compound & space group & theory & result \\
\hline
orthorhombic MgFeB$_{14}$ & Imma & r²SCAN & mean Bader effective charge Q$_B$ of Mg 1.72 e; mean Bader effective charge Q$_B$ of Fe 0.93 e; mean Bader effective charge Q$_B$ of B -0.19 e \\
orthorhombic Sc$_2$Ni & Pnma & r²SCAN & mean Bader effective charge Q$_B$ of Sc 1.31 e; mean Bader effective charge Q$_B$ of Ni -2.62 e \\